Simulation summary

Ca2Th2N3 (R-3m) (spin-orbit: if heavy) was studied in the Boltzmann equation for a metal (on r²SCAN's electron-phonon coupling, with PBEsol's spin-orbit correction), where its ρ_ph(300 K) from r2SCAN with any SOC correction equals 30.60 uOhm cm, its phonon-limited electrical resistivity at 300 K in the lowest-resistivity direction equals 20.98 uOhm cm, its maximum-to-minimum directional resistivity ratio equals 17.76, its r2SCAN electron mean free path at 300 K, including any spin-orbit correction equals 10.7 nm, its electron Drude lifetime τ_D at T = 300 K from r2SCAN, with spin–orbit correction if any equals 13.5 fs and its r2SCAN resistivity of a square wire of width 8 nm at 300 K, including any spin-orbit correction equals 38.3 uOhm cm.
Within the Boltzmann equation for a metal (on r²SCAN's electron-phonon coupling, with PBEsol's spin-orbit correction), hafnium silicon telluride (P4/nmm) (spin-orbit: if heavy) is found to have a ρ_ph(300 K) from r2SCAN with any SOC correction of 18.82 uOhm cm, a phonon-limited electrical resistivity at 300 K in the lowest-resistivity direction of 12.90 uOhm cm, a maximum-to-minimum directional resistivity ratio of 17.85, a r2SCAN electron mean free path at 300 K, including any spin-orbit correction of 15.8 nm, an electron Drude lifetime τ_D at T = 300 K from r2SCAN, with spin–orbit correction if any of 21.6 fs and a r2SCAN resistivity of a square wire of width 8 nm at 300 K, including any spin-orbit correction of 32.4 uOhm cm.
Within phonons alone in r²SCAN, at 300 K, Ti3LiN4 (Pm-3m) (spin-orbit: if heavy) is found to have a ρ_ph(300 K) from r2SCAN with any SOC correction of 23.76 uOhm cm and a r2SCAN electron mean free path at 300 K, including any spin-orbit correction of 7.0 nm.
Within phonons alone in r²SCAN, at 300 K, TiSc2B4N (R-3m) (spin-orbit: if heavy) is found to have a ρ_ph(300 K) from r2SCAN with any SOC correction of 14.45 uOhm cm and a r2SCAN electron mean free path at 300 K, including any spin-orbit correction of 12.7 nm.
Within phonons alone in r²SCAN, at 300 K, In4ON3 (I-42m) (spin-orbit: if heavy) is found to have a ρ_ph(300 K) from r2SCAN with any SOC correction of 20.50 uOhm cm and a r2SCAN electron mean free path at 300 K, including any spin-orbit correction of 16.3 nm.
WZr2N2 (P4/nmm) (spin-orbit: if heavy) was studied in the Boltzmann equation for a metal (on r²SCAN's electron-phonon coupling, with PBEsol's spin-orbit correction), where its ρ_ph(300 K) from r2SCAN with any SOC correction equals 15.24 uOhm cm, its phonon-limited electrical resistivity at 300 K in the lowest-resistivity direction equals 10.57 uOhm cm, its maximum-to-minimum directional resistivity ratio equals 12.29, its r2SCAN electron mean free path at 300 K, including any spin-orbit correction equals 11.8 nm, its electron Drude lifetime τ_D at T = 300 K from r2SCAN, with spin–orbit correction if any equals 11.3 fs and its r2SCAN resistivity of a square wire of width 8 nm at 300 K, including any spin-orbit correction equals 25.2 uOhm cm.
Rh3B2 (R-3c) (spin-orbit: if heavy) was studied in phonons alone in r²SCAN, at 300 K, where its ρ_ph(300 K) from r2SCAN with any SOC correction equals 14.99 uOhm cm and its r2SCAN electron mean free path at 300 K, including any spin-orbit correction equals 9.0 nm.
Within the Boltzmann equation for a metal (on r²SCAN's electron-phonon coupling, with PBEsol's spin-orbit correction), Fe4Co3IrAl5Si3 (R3m) (spin-orbit: if heavy) is found to have a ρ_ph(300 K) from r2SCAN with any SOC correction of 3.32 uOhm cm, a phonon-limited resistivity at 300 K along the most conductive direction (r2SCAN, with any spin-orbit correction) of 3.32 uOhm cm, a ρ_max/ρ_min over directions (r2SCAN, SOC-corrected where applicable) of 1.01, a r2SCAN electron mean free path at 300 K, including any spin-orbit correction of 81.7 nm, an electron Drude lifetime τ_D at T = 300 K from r2SCAN, with spin–orbit correction if any of 115.4 fs and a r2SCAN resistivity of a square wire of width 8 nm at 300 K, including any spin-orbit correction of 31.9 uOhm cm.
Re2VTa2 (I4/mmm) (spin-orbit: if heavy) was studied in the Boltzmann equation for a metal (on r²SCAN's electron-phonon coupling, with PBEsol's spin-orbit correction), where its ρ_ph(300 K) from r2SCAN with any SOC correction equals 5.75 uOhm cm, its phonon-limited electrical resistivity at 300 K in the lowest-resistivity direction equals 4.74 uOhm cm, its maximum-to-minimum directional resistivity ratio equals 2.11, its r2SCAN electron mean free path at 300 K, including any spin-orbit correction equals 29.5 nm, its electron Drude lifetime τ_D at T = 300 K from r2SCAN, with spin–orbit correction if any equals 37.8 fs and its r2SCAN resistivity of a square wire of width 8 nm at 300 K, including any spin-orbit correction equals 23.7 uOhm cm.
Within the Boltzmann equation for a metal (on r²SCAN's electron-phonon coupling, with PBEsol's spin-orbit correction), HfLu3N4 (Pm-3m) (spin-orbit: if heavy) is found to have a ρ_ph(300 K) from r2SCAN with any SOC correction of 18.55 uOhm cm, a phonon-limited resistivity at 300 K along the most conductive direction (r2SCAN, with any spin-orbit correction) of 18.55 uOhm cm, a ρ_max/ρ_min over directions (r2SCAN, SOC-corrected where applicable) of 1.00, a r2SCAN electron mean free path at 300 K, including any spin-orbit correction of 10.8 nm, an electron Drude lifetime τ_D at T = 300 K from r2SCAN, with spin–orbit correction if any of 10.7 fs and a r2SCAN resistivity of a square wire of width 8 nm at 300 K, including any spin-orbit correction of 32.9 uOhm cm.
AcInGa (P63mc) (spin-orbit: if heavy) was studied in the Boltzmann equation for a metal (on r²SCAN's electron-phonon coupling, with PBEsol's spin-orbit correction), where its ρ_ph(300 K) from r2SCAN with any SOC correction equals 85.03 uOhm cm, its phonon-limited resistivity at 300 K along the most conductive direction (r2SCAN, with any spin-orbit correction) equals 72.33 uOhm cm, its ρ_max/ρ_min over directions (r2SCAN, SOC-corrected where applicable) equals 1.29, its r2SCAN electron mean free path at 300 K, including any spin-orbit correction equals 3.0 nm, its electron mean free time in the Drude model at 300 K equals 5.7 fs and its r2SCAN resistivity of a square wire of width 8 nm at 300 K, including any spin-orbit correction equals 90.0 uOhm cm.
Within the Boltzmann equation for a metal (on r²SCAN's electron-phonon coupling, with PBEsol's spin-orbit correction), InTe (P63/mmc) (spin-orbit: if heavy) is found to have a ρ_ph(300 K) from r2SCAN with any SOC correction of 29.72 uOhm cm, a phonon-limited resistivity at 300 K along the most conductive direction (r2SCAN, with any spin-orbit correction) of 19.85 uOhm cm, a ρ_max/ρ_min over directions (r2SCAN, SOC-corrected where applicable) of 1.99, a r2SCAN electron mean free path at 300 K, including any spin-orbit correction of 7.3 nm, an electron Drude lifetime τ_D at T = 300 K from r2SCAN, with spin–orbit correction if any of 7.7 fs and a r2SCAN resistivity of a square wire of width 8 nm at 300 K, including any spin-orbit correction of 33.0 uOhm cm.
Li2Pd (R-3m) (spin-orbit: if heavy) was studied in phonons alone in r²SCAN, at 300 K, where its ρ_ph(300 K) from r2SCAN with any SOC correction equals 4.20 uOhm cm and its r2SCAN electron mean free path at 300 K, including any spin-orbit correction equals 27.4 nm.
Ta2NbRe2 (I4/mmm) (spin-orbit: if heavy) was studied in the Boltzmann equation for a metal (on r²SCAN's electron-phonon coupling, with PBEsol's spin-orbit correction), where its ρ_ph(300 K) from r2SCAN with any SOC correction equals 4.65 uOhm cm, its phonon-limited electrical resistivity at 300 K in the lowest-resistivity direction equals 3.92 uOhm cm, its maximum-to-minimum directional resistivity ratio equals 1.90, its r2SCAN electron mean free path at 300 K, including any spin-orbit correction equals 38.6 nm, its electron Drude lifetime τ_D at T = 300 K from r2SCAN, with spin–orbit correction if any equals 44.3 fs and its r2SCAN resistivity of a square wire of width 8 nm at 300 K, including any spin-orbit correction equals 23.9 uOhm cm.
TaScCN (P4/nmm) (spin-orbit: if heavy) was studied in the Boltzmann equation for a metal (on r²SCAN's electron-phonon coupling, with PBEsol's spin-orbit correction), where its ρ_ph(300 K) from r2SCAN with any SOC correction equals 28.35 uOhm cm, its phonon-limited electrical resistivity at 300 K in the lowest-resistivity direction equals 19.48 uOhm cm, its maximum-to-minimum directional resistivity ratio equals 16.26, its r2SCAN electron mean free path at 300 K, including any spin-orbit correction equals 6.9 nm, its electron Drude lifetime τ_D at T = 300 K from r2SCAN, with spin–orbit correction if any equals 7.4 fs and its r2SCAN resistivity of a square wire of width 8 nm at 300 K, including any spin-orbit correction equals 32.8 uOhm cm.
Cs3In6Sb2As4 (Immm) (spin-orbit: if heavy) was studied in the Boltzmann equation for a metal (on r²SCAN's electron-phonon coupling, with PBEsol's spin-orbit correction), where its ρ_ph(300 K) from r2SCAN with any SOC correction equals 50.25 uOhm cm, its phonon-limited electrical resistivity at 300 K in the lowest-resistivity direction equals 20.88 uOhm cm, its maximum-to-minimum directional resistivity ratio equals 72.26, its r2SCAN electron mean free path at 300 K, including any spin-orbit correction equals 7.7 nm, its electron Drude lifetime τ_D at T = 300 K from r2SCAN, with spin–orbit correction if any equals 7.5 fs and its r2SCAN resistivity of a square wire of width 8 nm at 300 K, including any spin-orbit correction equals 30.4 uOhm cm.
NiTcSc2 (Fm-3m) (spin-orbit: if heavy) was studied in phonons alone in r²SCAN, at 300 K, where its ρ_ph(300 K) from r2SCAN with any SOC correction equals 8.38 uOhm cm and its r2SCAN electron mean free path at 300 K, including any spin-orbit correction equals 11.7 nm.
Within phonons alone in r²SCAN, at 300 K, B2 TiRu (Pm-3m) (spin-orbit: if heavy) is found to have a ρ_ph(300 K) from r2SCAN with any SOC correction of 5.27 uOhm cm and a r2SCAN electron mean free path at 300 K, including any spin-orbit correction of 37.4 nm.
Within the Boltzmann equation for a metal (on r²SCAN's electron-phonon coupling, with PBEsol's spin-orbit correction), HfZrAl6 (I4/mmm) (spin-orbit: if heavy) is found to have a ρ_ph(300 K) from r2SCAN with any SOC correction of 13.68 uOhm cm, a phonon-limited electrical resistivity at 300 K in the lowest-resistivity direction of 10.82 uOhm cm, a maximum-to-minimum directional resistivity ratio of 2.69, a r2SCAN electron mean free path at 300 K, including any spin-orbit correction of 17.9 nm, an electron Drude lifetime τ_D at T = 300 K from r2SCAN, with spin–orbit correction if any of 25.4 fs and a r2SCAN resistivity of a square wire of width 8 nm at 300 K, including any spin-orbit correction of 34.1 uOhm cm.
fluorite-type Sn2Pt (Fm-3m) (spin-orbit: if heavy) was studied in the Boltzmann equation for a metal (on r²SCAN's electron-phonon coupling, with PBEsol's spin-orbit correction), where its ρ_ph(300 K) from r2SCAN with any SOC correction equals 14.53 uOhm cm, its phonon-limited resistivity at 300 K along the most conductive direction (r2SCAN, with any spin-orbit correction) equals 14.53 uOhm cm, its ρ_max/ρ_min over directions (r2SCAN, SOC-corrected where applicable) equals 1.00, its r2SCAN electron mean free path at 300 K, including any spin-orbit correction equals 11.7 nm, its electron mean free time in the Drude model at 300 K equals 11.5 fs and its r2SCAN resistivity of a square wire of width 8 nm at 300 K, including any spin-orbit correction equals 26.8 uOhm cm.
Within phonons alone in r²SCAN, at 300 K, Al4ZnNi (P4/mmm) (spin-orbit: if heavy) is found to have a ρ_ph(300 K) from r2SCAN with any SOC correction of 7.61 uOhm cm and a r2SCAN electron mean free path at 300 K, including any spin-orbit correction of 12.0 nm.
Within phonons alone in r²SCAN, at 300 K, GaNi2As (Pmn2_1) (spin-orbit: if heavy) is found to have a ρ_ph(300 K) from r2SCAN with any SOC correction of 15.03 uOhm cm and a r2SCAN electron mean free path at 300 K, including any spin-orbit correction of 10.2 nm.
Within phonons alone in r²SCAN, at 300 K, Zr2YN3 (P-3m1) (spin-orbit: if heavy) is found to have a ρ_ph(300 K) from r2SCAN with any SOC correction of 18.88 uOhm cm and a r2SCAN electron mean free path at 300 K, including any spin-orbit correction of 6.4 nm.
Within phonons alone in r²SCAN, at 300 K, Nb4As3Se (P-6m2) (spin-orbit: if heavy) is found to have a ρ_ph(300 K) from r2SCAN with any SOC correction of 24.59 uOhm cm and a r2SCAN electron mean free path at 300 K, including any spin-orbit correction of 10.4 nm.